Calculated properties

Task: estimate the r2SCAN result for ordered Ge$_{0.4375}$Si$_{0.5625}$ in #6.
Answer: Ge root mean square displacement (1D RMSD) at 298 K 0.081 angstrom and Si root mean square displacement (1D RMSD) at 298 K 0.080 angstrom